Simulation summary

Formula  Symmetry  Case  Method  Remark  Result
orthorhombic Ca4SnSiO8  No. 65  -  SevenNet-0 (machine-learned potential)  -  frequency of the lowest Γ-point optical mode (negative values denote imaginary frequencies) -165.2 1/cm
Ru3OsTe4Se4  C2/m  +1.5% uniaxial strain along [100]  DFT-r2SCAN  -  lattice parameter a 10.48 angstrom; length of lattice vector b 7.818 angstrom; c lattice constant 7.908 angstrom; ρ_calc 8.620 g/cm^3; average nearest-neighbor distance 2.543 angstrom; min. Os–1NN distance 2.504 angstrom
cubic NbCoNiAl  No. 216  -  DFT-PBEsol  doubtful  net spin moment 0.13 μB per atom
tetragonal Mn2Fe4SiGe  No. 123  -  MS0  -  net spin moment 0.75 μB per atom
tetragonal Mg5RhCu  No. 123  -  PET-OMAD-S (machine-learned potential)  -  Voigt–Reuss–Hill shear modulus 26.54 GPa; Hill-averaged Young's modulus 69.01 GPa; elastic modulus C11 103.2 GPa; elastic modulus C12 22.74 GPa; elastic modulus C13 48.08 GPa; elastic modulus C33 73.62 GPa
rhombohedral Li4NCl  No. 166  (10-10) plane strained biaxially by +3%  PBE0@PBE  -  calculated band gap 3.55 eV
tetragonal LaAg2BiO2Se2  No. 99  -  DFT-r2SCAN  -  lattice parameter a 4.066 angstrom; c lattice constant 9.489 angstrom; ρ_calc 7.977 g/cm^3; average nearest-neighbor distance 2.555 angstrom
trigonal Cd5HgSe3Te3  No. 156  -  Stillinger-Weber (force field)  -  atomic volume 30.8 Å³ per atom
monoclinic AgCu2In5  No. 8  -  SOGGA  -  calculated band gap 0.00 eV
monoclinic Zr2PtS4Se2  No. 8  -  PET-MAD-S 1.6+D3(BJ) (machine-learned potential)  -  atomic volume 22.2 Å³ per atom
thortveitite-type dimanganese diphosphate  -  -  DFT-r2SCAN  -  calculated band gap 3.00 eV
trigonal Sc6AsN5  No. 157  (0001) plane strained biaxially by -0.5%  DFT-PBEsol  -  atomic volume 15.4 Å³ per atom